Simulation summary

Task: estimate the N12-SX result for Li10CuAgO8 (C2/m, #12) (remark: doubtful: it includes the strain energy of another functional's geometry).
Answer: energy of mixing from Li5CuO4 and Li5AgO4 in the C2/m structure 3.063 meV/atom